First-principles data

Task: estimate the r2SCAN result for monoclinic Y$_{4}$Te$_{3}$SeF$_{4}$ in Cm.
Answer: formation energy -2.9 eV/atom

Q: What does rMS-RPBEl give for Hf2Zr2P in P-3m1?
A: The formation energy is -0.4 eV/atom.